DFT results

compound & space group & functional & result \\
\hline
ZrOTe & #129 & hybrid DFT (HSE06) & electronic permittivity 8.73; lowest optical vibration at Γ 70 cm⁻¹; highest vibration at Γ, with the longitudinal shift 620 cm⁻¹ \\
Ba3Lu4O9 & R3 & r2SCAN0 & electronic permittivity 3.62; lowest optical vibration at Γ 33 cm⁻¹; highest vibration at Γ, with the longitudinal shift 702 cm⁻¹ \\
BaY$_2$Si$_3$O$_{10}$ & #11 & PBE0 & electronic permittivity 2.93; lowest optical vibration at Γ 63 cm⁻¹; highest vibration at Γ, with the longitudinal shift 1091 cm⁻¹ \\
LiCoPO4 & Cc & HSE06, on the structure from r2SCAN+U & electronic permittivity 2.62 \\
Ba(N$_3$)Cl & #11 & r2SCANh & electronic permittivity 3.02; lowest optical vibration at Γ 64 cm⁻¹; highest vibration at Γ, with the longitudinal shift 2242 cm⁻¹ \\
RbTbO$_2$ & #166 & r2SCANh & electronic permittivity 3.38; lowest optical vibration at Γ 69 cm⁻¹; highest vibration at Γ, with the longitudinal shift 508 cm⁻¹ \\
zinc silicate & #62 & hybrid DFT (HSE06) & electronic permittivity 3.24; lowest optical vibration at Γ -29 cm⁻¹; highest vibration at Γ, with the longitudinal shift 1044 cm⁻¹ \\
Na2Nb4O11 & R3c & r2SCANh & electronic permittivity 5.01; lowest optical vibration at Γ 56 cm⁻¹; highest vibration at Γ, with the longitudinal shift 900 cm⁻¹ \\
Ag2BeGeSe4 & I-4 & r2SCANh & electronic permittivity 7.23; lowest optical vibration at Γ 28 cm⁻¹; highest vibration at Γ, with the longitudinal shift 486 cm⁻¹ \\
ThTi2O6 & C2/c & hybrid DFT (HSE06) & electronic permittivity 4.79; lowest optical vibration at Γ 75 cm⁻¹; highest vibration at Γ, with the longitudinal shift 833 cm⁻¹ \\
CaBeSn$_2$P$_4$ & #82 & B3LYP & electronic permittivity 8.94; lowest optical vibration at Γ 91 cm⁻¹; highest vibration at Γ, with the longitudinal shift 463 cm⁻¹ \\
Cu2Al2SeS3 & C2 & r2SCANh & electronic permittivity 5.79; lowest optical vibration at Γ 75 cm⁻¹; highest vibration at Γ, with the longitudinal shift 492 cm⁻¹ \\
Ba$_3$Hf$_2$O$_7$ & #139 & DFT (r2SCAN) & electronic permittivity 4.16; lowest optical vibration at Γ 64 cm⁻¹; highest vibration at Γ, with the longitudinal shift 685 cm⁻¹; mean frequency of the polar vibrations 150 cm⁻¹ \\
AlGeSe$_3$ & #162 & DFT (r2SCAN) & electronic permittivity 7.57 \\
beta-VTeO$_4$ & - & HSE06, on the structure from r2SCAN+U & electronic permittivity 4.24 \\
Zn2GeSiAs4 & I-4 & hybrid DFT (HSE06) & electronic permittivity 11.08; lowest optical vibration at Γ 77 cm⁻¹; highest vibration at Γ, with the longitudinal shift 401 cm⁻¹ \\